Q: What does PET-OMat-S (machine-learned potential) give for substitutional Mn on the Ti site (site 2 of 2) in Ti$_{2}$HfCN$_{2}$ in Imm2, #44 (sublattice concentration 1/10)?
A: The ΔE$_{sub}$ is 3.08 eV.

Task: estimate the DFT (PBE) result for substitutional F on the N site (site 2 of 4) in TaNb$_{6}$N$_{7}$ in P$\bar{6}$m2, #187 (14.3% F-doped).
Answer: average distance from the dopant site to its 6 nearest neighbors 2.557 angstrom and relative change in volume per atom 11.55 %

Q: What does DFT (r2SCAN) give for the (100) surface of Hf$_{3}$Ge$_{2}$ in P4/mbm, #127 (thickness t = 7.1 Å)?
A: The electron work function is 3.91 eV.

Q: What does PET-OMAD-S (machine-learned potential) give for the (110) surface of zinc-blende AlSb (thickness t = 6.5 Å)?
A: The γ$_{surf}$ is 0.62 J/m².